DFT results

When Ta(NtBu)(NEt2)3 adsorbed on Ru(0001), with a full layer of H in fcc hollows (coverage 0.63 per nm², reacted: TaC16H40N4 (with H from the surface, unbound)) is calculated with r2SCAN+rVV10 (remark: not checked against measurements; other products may be lower), the reactive adsorption energy from the gas (negative if exothermic) is -1.80 eV.